Calculated properties

- clean (110) surface of molybdenum, surface Mo atom (bonded to 10 Mo, and to C and Pt of the adsorbate; level with the adsorbate-free surface's top heavy atom) beside intact adsorbed Pt(MeCp)Me3, adsorbed at a surface density of 0.89 × 10¹⁴ per cm²: RPBE ΔSCF on r²SCAN+rVV10 geometries (remark: its lab check passed, but had no case like this; partly dissociated, with a bond stretched by over 18%) Mo 3d5/2 core-electron binding energy (CEBE) from EF on a scale anchored to one measured line 227.83 eV, binding energy offset of the molybdenum 3d5/2 photoemission peak from the substrate's own peak -0.06 eV
- hydroxyl-terminated α-Al2O3(0001) at a bridging OH coverage of 15.3 nm⁻², Mo atom (in F4Mo; bonded to 4 F, and to 3 O of the surface) of the adsorbed product of the step O-H* + O-MoF5* → (O)2MoF4* + HF (earlier: MoF6 binds at O-H and loses F as HF), adsorbed at a surface density of 0.73 × 10¹⁴ per cm²: PBEsol ΔSCF on r²SCAN+rVV10 geometries (remark: its lab check passed, but had no case like this; its calibration, in a metal, may not carry over; the product may have lower forms; less sure, as electrons probably drifted into a level that the hole pulls down; functionals disagree widely; less sure for a transition metal in a compound) Mo 3d5/2 XPS peak position on a binding-energy scale zeroed at the adsorbate-free surface's vacuum level and calibrated with one measured line 237.17 eV
- Ru(0001), with a full layer of H in fcc hollows, Mo atom (in C8H25MoN4; bonded to 4 N, and to Ru of the surface) of reacted Mo(NMe2)4 (turned into C8H25MoN4 (with H from the slab, on Ru)), coverage 0.99 per nm²: r²SCAN ΔSCF on r²SCAN+rVV10 geometries (remark: its lab check passed, but had no case like this; its calibration, in a metal, may not carry over; other products may be lower; less sure for a transition metal in a compound) Mo 3d5/2 core-electron binding energy (CEBE) from EF on a scale anchored to one measured line 229.36 eV
- bare β-Mo2N(001), surface Mo atom (bonded to 2 N; 0.4 Å below the surface's top heavy atom; one of 8 alike): RPBE ΔSCF on r²SCAN+rVV10 geometries (remark: its lab check passed, but had no case like this; its calibration, in a metal, may not carry over) Mo 3d5/2 core-electron binding energy (CEBE) from EF on a scale anchored to one measured line 228.05 eV